Computed values

DD-PBE0 on HSE06 geometries run on rutile (TiO₂), O vacancy (V_O), charge +1, spin 1/2, about Cs symmetry, nucleus: Ti with 6 O at 1.91 to 1.99 Å, 3.51 Å from the atom with the most spin (remark: not checked against measurements; the defect's images may have set the spin's place; its structure isn't quite that of the measured centre; the sign means little, as η is near 1) finished: quadrupole coupling constant eQV_zz/h for titanium-47 = -12.5 MHz
r²SCAN on HSE06 geometries run on ordered Hf₀.₅Zr₀.₅O₂ (Pc), Ti replacing Hf (Ti_Hf), polar orthorhombic phase, Hf and Zr in alternate (001) planes, charge +2, spin 1, about C1 symmetry, nucleus: Ti with 7 O at 1.90 to 2.21 Å, part of the defect, 2.21 Å from the atom with the most spin (remark: not checked against measurements; a lower, rearranged state exists) finished: quadrupole coupling constant eQV_zz/h for titanium-47 = 31.4 MHz
r²SCAN on HSE06 geometries run on monoclinic HfO₂, Ti–vacancy defect pair (Ti_Hf–V_O), charge -1, spin 1/2, on the O site with 3 Hf at a mean 2.08 Å, about C1 symmetry, nucleus: Ti with 6 O at 2.04 to 2.41 Å, part of the defect and with the most spin (remark: not checked against measurements) finished: quadrupole coupling constant eQV_zz/h for titanium-47 = -22.3 MHz
r²SCAN on HSE06 geometries run on β-Si₃N₄, Ti replacing Si (Ti_Si), charge -2, spin 1, about Cs symmetry, nucleus: Ti with 5 N at 1.96 to 2.67 Å, part of the defect and with the most spin (remark: not checked against measurements; the sign means little, as η is near 1) finished: quadrupole coupling constant eQV_zz/h for titanium-47 = -27.7 MHz
HSE06 run on 4H-SiC, interstitial Ti (Tiᵢ), 4H polytype, charge +2, spin 1, about C3v symmetry, nucleus: Ti with 6 C at 2.09 to 2.34 Å and 6 Si at 2.22 to 2.53 Å, part of the defect and with the most spin (remark: not checked against measurements) finished: quadrupole coupling constant eQV_zz/h for titanium-47 = 36.6 MHz, EFG asymmetry (Vxx − Vyy)/Vzz = 0.00
r²SCAN on HSE06 geometries run on hexagonal GaN, interstitial Ti (Tiᵢ), charge +1, spin 3/2, about C3v symmetry, nucleus: Ti with 6 N at 2.18 to 2.38 Å and 6 Ga at 2.34 to 2.56 Å, part of the defect and with the most spin (remark: not checked against measurements; the ground state is unsure) finished: quadrupole coupling constant eQV_zz/h for titanium-47 = 6.28 MHz